How well do first-principles methods describe SrBi2O4 (C2/m)?

Density
- experiment: 7.392 g/cm³ (from XRD lattice parameters)
- calculated, PBE+D3(BJ): 7.492 g/cm³
- calculated, r2SCAN: 7.11 g/cm³
- calculated, r2SCANh: 7.12 g/cm³
- calculated, r2SCAN+rVV10: 7.61 g/cm³
- calculated, HSE06+D3: 7.86 g/cm³
- calculated, HSE06: 6.69 g/cm³
- calculated, PBEsol: 7.44 g/cm³
- calculated, r2SCAN+U: 7.11 g/cm³
- calculated, r2SCAN+D3(BJ): 7.532 g/cm³